{"formula": "Sr2Ca2Bi2S", "sg": "I4/mmm", "case": "(100) surface, 10.3 Å film", "xc": "BEEF-vdW", "electron affinity [eV]": 2.92}
{"formula": "Bi₃SbS₆(1 1 0) surface", "sg": "Cmc2₁", "case": "8.5 Å film", "xc": "N12", "electron affinity [eV]": 3.45}
{"formula": "PH₄Br (phosphonium bromide)", "sg": "P4/nmm", "case": "2D form, 3 layers", "xc": "HISS", "electron affinity [eV]": 3.23}
{"formula": "InSbSe", "sg": "Cm", "case": "2D form, 1 layer", "xc": "rev-vdW-DF2", "remark": "doubtful", "electron affinity [eV]": 4.02}
{"formula": "K₂Pd₃Te₄(0 0 1) surface", "sg": "Fmmm", "case": "6.7 Å film", "xc": "DFT-LDA", "electron affinity [eV]": 3.06}
{"formula": "BaPb₄Se₅(0 1 0) surface", "sg": "Immm", "case": "6.2 Å film", "xc": "DFT (PBEsol)", "electron affinity [eV]": 3.05}
{"formula": "MoO₂Cl₂ (molybdenum dichloride dioxide)", "sg": "Pmc2₁", "case": "2D form, 1 layer", "xc": "r2SCAN+rVV10", "electron affinity [eV]": 5.92}
{"formula": "Sr₂NH (strontium nitride hydride)", "sg": "R3̄m", "case": "(101̄0) surface, 5.4 Å film", "xc": "r2SCAN meta-GGA", "electron affinity [eV]": 2.06}
{"formula": "antifluorite potassium polonide(1 1 1) surface", "case": "9.6 Å film", "xc": "HSE06 hybrid DFT", "electron affinity [eV]": 1.58}
{"formula": "KZrSe₂F(0 1 0) surface", "sg": "P2₁/m", "case": "5.7 Å film", "xc": "DFT (PBEsol)", "electron affinity [eV]": 3.96}
{"formula": "Pb2FeTaO6", "sg": "I4/m", "case": "(100) surface, 8.4 Å film", "xc": "HSE06 hybrid DFT", "remark": "not the ground state", "electron affinity [eV]": 3.93}
{"formula": "InAlP2", "sg": "I-42d", "case": "(110) surface, 4.0 Å film", "xc": "N12", "electron affinity [eV]": 3.42}
{"formula": "Cd₂HgS₃(1 0 0) surface", "sg": "Cmc2₁", "case": "12.4 Å film", "xc": "DFT (PBEsol)", "electron affinity [eV]": 4.64}
{"formula": "NaBeP(112̄0) surface", "sg": "P6̄m2", "case": "20.1 Å film", "xc": "HSE06 hybrid DFT", "electron affinity [eV]": 3.17}
{"formula": "TaS₂H", "sg": "R3m", "case": "2D form, 4 layers", "xc": "HSE06+D3", "remark": "doubtful", "electron affinity [eV]": 3.91}
{"formula": "K₂CdSbH(1 0 0) surface", "sg": "P2₁/m", "case": "7.1 Å film", "xc": "r2SCAN meta-GGA", "electron affinity [eV]": 0.95}
{"formula": "SiBiTe₃", "case": "2D form", "xc": "LAK", "electron affinity [eV]": 3.68}
{"formula": "NaCdAs(0 0 1) surface", "sg": "Pnma", "case": "4.0 Å film", "xc": "HSE06 hybrid DFT", "electron affinity [eV]": 2.32}
{"formula": "MgLuAlO4", "sg": "R3m", "case": "(11-20) surface, 8.4 Å film", "xc": "HSE06 hybrid DFT", "electron affinity [eV]": 1.58}
{"formula": "CdSnWO6", "sg": "P42nm", "case": "(100) surface, 4.8 Å film", "xc": "r2SCAN meta-GGA", "electron affinity [eV]": 4.50}
{"formula": "HfZrSSe₃", "case": "2D form", "xc": "DFT (PBEsol)", "electron affinity [eV]": 5.18}
{"formula": "YCuP(1 1 0) surface", "sg": "I4₁md", "case": "5.5 Å film", "xc": "r2SCAN+SOC", "electron affinity [eV]": 3.27}
{"formula": "Al₂BAs₃(1 0 0) surface", "sg": "Imm2", "case": "11.2 Å film", "xc": "DFT (PBEsol)", "electron affinity [eV]": 4.43}
{"formula": "Cd2Zn3S2Se3", "sg": "R3m", "case": "(11-20) surface, 8.0 Å film", "xc": "r2SCAN meta-GGA", "electron affinity [eV]": 3.87}
{"formula": "LiFeSi2O6", "sg": "C2/c", "case": "(110) surface, 12.6 Å film", "xc": "HLE16", "remark": "not the ground state", "electron affinity [eV]": 7.64}
{"formula": "Cd₄HgSe₅(112̄0) surface", "sg": "R3m", "case": "4.3 Å film", "xc": "r2SCAN meta-GGA", "electron affinity [eV]": 3.84}
{"formula": "Re₂SSe₃", "sg": "P1̄", "case": "2D form, 3 layers", "xc": "DFT-LDA", "electron affinity [eV]": 4.26}
{"formula": "CdZn₂Se₃(101̄0) surface", "sg": "P31m", "case": "18.4 Å film", "xc": "r2SCAN+D3(BJ)-ATM", "electron affinity [eV]": 3.98}
{"formula": "CuP₂BiSe₆", "sg": "R3̄", "case": "2D form, 2 layers", "xc": "r2SCAN+rVV10", "electron affinity [eV]": 3.98}
{"formula": "ZrPt₄S₅Se₅", "sg": "Cm", "case": "2D form, 1 layer", "xc": "r2SCAN+D3(BJ)", "remark": "doubtful", "electron affinity [eV]": 4.85}
{"formula": "Zn₃STe₂(1 0 0) surface", "sg": "Imm2", "case": "12.4 Å film", "xc": "r2SCAN meta-GGA", "electron affinity [eV]": 3.34}
{"formula": "YInGaN3", "case": "(100) film, about 11 Å thick (on the ordered crystal's own axes), with P for the outermost N", "xc": "DFT (PBEsol)", "electron affinity [eV]": 5.50}